DFT results

compound & symmetry & case & functional & Seebeck coefficient at 300 K (doping 1e+18 per cm³) [μV/K] & Seebeck coefficient at 300 K (doping 1e+19 per cm³) [μV/K] & Seebeck coefficient at 300 K (doping 1e+20 per cm³) [μV/K] & Seebeck coefficient at 300 K (doping 1e+21 per cm³) [μV/K] \\
\hline
monoclinic lithium trihydrogen selenite (Li(H$_2$SeO$_3$)(HSeO$_3$)) & Pc & electrons in the conduction band & r2SCAN+SOC & -624 & -426 & -234 & -80 \\